Simulation summary

an interstitial N2 molecule in amorphous In-Ga-Zn oxide (In:Ga:Zn = 2:1:1) by r²SCAN (remark: a learned potential made the glass; not checked against measurements; a lower hop is often missed; one hop doesn't show how mobile it is) => standard deviation over sites beside voids of the lowest single-hop barrier (charge 0, N2 moves to another place) 1.24 eV
interstitial N2 in amorphous In-Zn-O (In:Zn = 5:1) by HISS (remark: a learned potential made the glass; not checked against measurements; a lower hop is often missed; one hop doesn't show how mobile it is) => standard deviation over sites beside voids of the lowest single-hop barrier (charge 0, N2 moves to another place) 0.88 eV
interstitial N2 in amorphous Ga-Zn-O (Ga:Zn = 5:1) by HSE (remark: a learned potential made the glass; not checked against measurements; a lower hop is often missed; one hop doesn't show how mobile it is) => standard deviation over sites beside voids of the lowest single-hop barrier (charge 0, N2 moves to another place) 0.87 eV